Formula & Symmetry & Functional & Electron effective mass [m_e] \\
\hline
rhombohedral MgAl$_{4}$As$_{4}$Se & R3m & DFT-r2SCAN & 0.34 \\
monoclinic KGaSSe & C2/m & r2SCAN+rVV10 & 0.94 \\
monoclinic MgAsPN$_{4}$ & Cc & DFT-r2SCAN & 0.45 \\
monoclinic Sr$_{2}$SbAs$_{5}$ & Cm & DFT-r2SCAN & 0.30 \\
tetragonal K$_{2}$AgSbO$_{4}$ & I$\bar{4}$ & DFT-r2SCAN & 0.42 \\
orthorhombic Li$_{2}$BaGeSe$_{2}$S$_{2}$ & Fmm2 & DFT-PBEsol & 0.40 \\
trigonal MgZn$_{2}$S$_{2}$Te & P3m1 & mBEEF & 0.22 \\
AsVO4 & I41/amd & DFT-PBEsol & 0.76 \\
triclinic LiGaGeSeS$_{3}$ & P1 & DFT-PBEsol & 0.87 \\
trigonal CsTl$_{2}$I$_{3}$ & P$\bar{3}$m1 & DFT-r2SCAN & 0.43 \\
CsCdBiCl6 & P312 & r2SCAN+SOC & 2.41 \\
orthorhombic ScInCdSe$_{3}$ & Cmcm & TM & 0.50 \\
rhombohedral ZnGeN$_{2}$ & R$\bar{3}$m & LDA (VWN) & 0.45 \\
In3Al2P2As3 & R3m & DFT-r2SCAN & 0.09 \\
trigonal Sc$_{2}$InAlN$_{4}$ & P3m1 & DFT-r2SCAN & 0.32 \\
tetragonal Mg$_{2}$Zn$_{3}$S$_{4}$Se & I$\bar{4}$m2 & DFT-HSE06 & 0.21 \\